{"formula": "Tl2BiF5", "sg": "Amm2, no. 38", "case": "gap: HSE06, wavelength: 589, thickness: 500", "xc": "an independent-particle absorption spectrum (r²SCAN+rVV10, shifted to HSE06's gap)", "computed blueshift of the optical absorption onset from the electronic band gap [eV]": 0.31, "variation of the optical absorption onset with polarisation [eV]": 1.06, "abs. coeff. (589 nm) [per μm]": 0.00, "photovoltaic efficiency limit for an absorber thickness of 500 nm [%]": 0.0, "refractive index at 589 nm": 1.97, "refractive-index anisotropy at 589 nm": 0.181}
{"formula": "Mg3Ga", "sg": "Pm-3m, no. 221", "xc": "r2SCAN", "formation energy [eV atom⁻¹]": -0.1}
{"formula": "NaAs3O4Cl2", "sg": "P1", "xc": "r²SCAN+rVV10", "formation energy [eV atom⁻¹]": -1.4}
{"formula": "Cs2CdO2", "sg": "I4/mmm", "xc": "r2SCAN", "magnetic moment [μ_B/atom]": 0.0}
{"formula": "LuZr2C2N", "sg": "I4/mmm", "xc": "r2SCAN", "density [g/cm³]": 8.34, "signed distance to the hull of all other phases (positive above) [meV per atom]": 38, "E_coh [eV atom⁻¹]": 7.27, "DOS(EF) [per eV per atom]": 0.09}
{"formula": "CaZnGa4", "sg": "P-6m2, no. 187", "xc": "PBE", "magnetic moment [μ_B/atom]": 0.0}
{"formula": "Hf2AlC MAX phase", "xc": "r2SCAN", "formation energy [eV atom⁻¹]": -0.8}
{"formula": "PbSn11N16", "sg": "P-4m2, no. 115", "case": "temperature: 300, bands: hse06, carriers: electrons, doping: 19", "xc": "strained cells' levels (r²SCAN, without spin-orbit coupling)", "deformation potential constant E1 for electrons [eV]": 8.0}